Simulation summary

compound, space group, system, measured, functional, remark, result
N2Pb2Sc3, "R-3m, no. 166", -, -, DFT-r2SCAN, -, maximum magnetic moment on an individual atom 0.06 μB; saturation magnetization 0.05 T; spin polarization ratio at the Fermi energy (absolute value) 21 %
Ir4GaGe3, Pm, (001) surface, -, RPBE, -, H adsorption energy (RPBE) -0.57 eV; adsorption energy of OH calculated with the RPBE functional -0.13 eV; RPBE adsorption energy of H relative to that of OH -0.44 eV
CaTiO3, R3c, -, "CaTiO3 (orthorhombic perovskite, Pnma): smallest direct gap 3.5 eV (Gamma-Gamma, approximate)", DFT-HSE06, -, calculated smallest direct gap 4.48 eV
SrLa3Cr2Ru2O12, P1, -, -, DFT-r2SCAN, -, formation energy -2.69 eV/atom
Ag15CdEuIn15S16Se16, "P1, no. 1", -, -, r²SCAN+rVV10, the magnetic order is undecided, total magnetic moment per atom 0.11 μB/atom
O2TaTi3(20-23), "P-6m2, no. 187", -, -, DFT-r2SCAN, -, γ_surf 2.03 J/m²
PrAgTe2, P-421m, -, -, r²SCAN+rVV10, -, bulk modulus K 40 GPa
Ba2O6TaTl(3-1-21), "R-3, no. 148", -, -, DFT-r2SCAN, may be polar, γ_surf 1.13 J/m²
BiO9Ru3, "R-3, no. 148", -, -, HSE06+D3, -, calculated smallest direct gap 1.97 eV; mass density 6.65 g/cc; energy above the lowest-energy combination of other phases 90 meV atom⁻¹
CuInSSe(012), "I2_12_12_1, no. 24", -, -, DFT-r2SCAN, -, adsorption energy of intact H2 (r²SCAN) -0.05 eV
InGaO2, R-3m, -, -, DFT-r2SCAN, -, formation energy -1.63 eV/atom
BrCl4IK2PbSn(014), "P-1, no. 2", -, -, r²SCAN+rVV10, -, γ_surf 0.24 J/m²